At the r2SCAN+rVV10 level, an adsorbed Ru monomer at a type-B step (triangular microfacet) on Ir(111) (remark: functionals disagree on its spin) shows a distance to the nearest Ir atom at the step's foot of 2.53 angstrom, a QTAIM charge at the foot of the step of 0.37 e and an absolute Hirshfeld spin magnetic moment at the base of the step of 2.18 μ_B.